First-principles data

amorphous Si$_{3}$N$_{4}$ with surface densities of 4.3 NH$_{2}$ and 4.3 NH per nm², HfI4 adsorbed on a full inhibitor layer of acetic acid (bound by AcOH + NH2* → C2H3O2* + NH3; 4.3 per nm²), less one molecule per cell,, 1.16 nm² supercell by r2SCAN+rVV10 (remark: one patch of a glass that a learned potential made; the slab has a lower form) => d$_{min}$(Hf_molecule–N_surface) 2.35 Å, minimum interatomic distance between Hf of the adsorbed molecule and O of the inhibitor layer 2.10 Å, Hf height of the precursor above the pristine layer's top heavy atom -0.5 Å, net QTAIM (Bader) charge of the adsorbed species 0.01 e